First-principles data

* dried a-SiO2 with strained, exposed Si atoms and 1.4 free OH groups per nm², C atom (in CH3; bonded to 3 H, and to Si of the surface) of reacted HfCp2Me2 (split into C11H13Hf (on O) and CH3 (on Si)), adsorbate coverage of 0.69 per nm²: PBEsol ΔSCF on r2SCAN+rVV10 geometries (remark: not checked against measurements; one small patch, and a learned potential made the glass; the surface is metastable, as it has a lower form; other products may be lower) core-level C 1s binding-energy shift (relative to C bonded to 3 H and Hf in gaseous HfCp2Me2) 1.47 eV